We ran r2SCAN+rVV10 on a Cl atom (bonded to 3 In of the surface) of the adsorbed product of the step MoO2Cl2 → MoO2Cl* + Cl* on bare bixbyite In2O3(111) (coverage 0.56 per nm²) (remark: the product may have lower forms) and found that its distance from Cl to the nearest surface In atom is 2.59 Å, its d_max(Cl–In) to the surface is 2.80 Å and its z coordinate relative to the highest non-hydrogen atom of the slab without adsorbate is 0.6 Å.